Calculated properties

With r2SCAN, we obtain for Ga3BP4 (R3m, rhombohedral) a directionally averaged hole effective mass (harmonic mean) of 0.241 m_e.

Calculations on ScPb2NbO6 (Pmm2) (-1% biaxial strain in the (010) plane) with mBJ yield a directionally averaged hole effective mass (harmonic mean) of 0.612 m_e.

With PBE, we obtain for ordered In0.25Sc0.25Al0.5N (P3m1, trigonal) a directionally averaged hole effective mass (harmonic mean) of 0.812 m_e.

Calculations on Sn4Ge4SeTe7 (Cm) with PBEsol (remark: doubtful: the gap is so narrow that the bands may be inverted) yield a directionally averaged hole effective mass (harmonic mean) of 0.093 m_e.

With PBE, we obtain for Bi2YScO6 (P3m1, trigonal) a directionally averaged hole effective mass (harmonic mean) of 0.565 m_e.

With PBE+D3, we obtain for Li2CuTeS3I (Cm) (+1% biaxial strain in the (010) plane) a directionally averaged hole effective mass (harmonic mean) of 0.767 m_e.

With PBE, we obtain for ordered Ga0.5Al0.5Sb (Cm, monoclinic) (+1.2% uniaxial strain along [100]) a directionally averaged hole effective mass (harmonic mean) of 0.111 m_e.

Calculations on ordered W0.5Mo0.5Te2 (P-6m2, hexagonal) with rev-vdW-DF2 (remark: doubtful) yield a directionally averaged hole effective mass (harmonic mean) of 1.454 m_e.